Calculated properties

magnesium thorium iodide (MgThI6) (P-31m) by SevenNet-l3i5+D3(BJ) (machine-learned potential) → stiffness matrix element C44 2.46 GPa, νH 0.277
intermetallic MgTiIrZn (F-43m) by DFT-PBEsol → stiffness matrix element C44 82.01 GPa, ħω_p (directional average) 3.921 eV, direction-averaged ρλ 10.98 10⁻¹⁶ Ω m², νH 0.346, polycrystalline longitudinal sound velocity 4.833 km s⁻¹, transverse sound velocity vt of the polycrystalline aggregate 2.348 km s⁻¹
SbAlO2S (P4mm) by DFT (LDA) (remark: doubtful: the cell is unstable against strain in DFT) → stiffness matrix element C44 6.37 GPa, νH 0.370
TaV2MoO6 (R3) by SevenNet-l3i5 (machine-learned potential) → stiffness matrix element C44 63.51 GPa, νH 0.330, polycrystalline longitudinal sound velocity 5.709 km s⁻¹, transverse sound velocity vt of the polycrystalline aggregate 2.879 km s⁻¹, Debye temperature derived from elastic moduli 420.2 K
Cs2SN2 (R-3m) by PET-MAD-S 1.6+D3(BJ) (machine-learned potential) → stiffness matrix element C44 8.19 GPa, νH 0.258, polycrystalline longitudinal sound velocity 2.795 km s⁻¹, transverse sound velocity vt of the polycrystalline aggregate 1.596 km s⁻¹, Debye temperature derived from elastic moduli 171.5 K
In2AsBi (I-42d) by PET-MAD-S 1.6+D3(BJ) (machine-learned potential) → stiffness matrix element C44 29.08 GPa, νH 0.302, polycrystalline longitudinal sound velocity 3.391 km s⁻¹, transverse sound velocity vt of the polycrystalline aggregate 1.805 km s⁻¹, Debye temperature derived from elastic moduli 188.3 K
AgZnSn (F-43m) by DFT-HSE06 → stiffness matrix element C44 18.22 GPa, νH 0.415, polycrystalline longitudinal sound velocity 3.163 km s⁻¹, transverse sound velocity vt of the polycrystalline aggregate 1.204 km s⁻¹, Debye temperature derived from elastic moduli 145.6 K
Zr4Hf3TiGe4 (I-42m) by PET-MAD-S 1.6 (machine-learned potential) → stiffness matrix element C44 47.81 GPa, νH 0.348, polycrystalline longitudinal sound velocity 4.250 km s⁻¹, transverse sound velocity vt of the polycrystalline aggregate 2.050 km s⁻¹, Debye temperature derived from elastic moduli 254.1 K
chromium silver selenide (CrAg3Se4) (P-43m) by DFT-HSE06 (remark: doubtful: the cell isn't fully relaxed) → stiffness matrix element C44 0.83 GPa, highest spin moment of any atom 2.522 μB, νH 0.422, polycrystalline longitudinal sound velocity 2.187 km s⁻¹, transverse sound velocity vt of the polycrystalline aggregate 0.805 km s⁻¹, Debye temperature derived from elastic moduli 86.21 K
Hf4GeC2P (P-6m2) by PET-OMAD-S (machine-learned potential) → stiffness matrix element C44 134.5 GPa, νH 0.239, polycrystalline longitudinal sound velocity 5.117 km s⁻¹, transverse sound velocity vt of the polycrystalline aggregate 2.996 km s⁻¹, Debye temperature derived from elastic moduli 399.2 K
BaYTe2 (R-3m) by MACE-MPA-0 (machine-learned potential) → stiffness matrix element C44 38.15 GPa, νH 0.268, polycrystalline longitudinal sound velocity 3.704 km s⁻¹, transverse sound velocity vt of the polycrystalline aggregate 2.086 km s⁻¹, Debye temperature derived from elastic moduli 210.3 K
aluminum ruthenium arsenide (AlRuAs) (P4/nmm) by MACE-MPA-0 (machine-learned potential) → stiffness matrix element C44 42.63 GPa, νH 0.269, polycrystalline longitudinal sound velocity 5.304 km s⁻¹, transverse sound velocity vt of the polycrystalline aggregate 2.984 km s⁻¹, Debye temperature derived from elastic moduli 390.1 K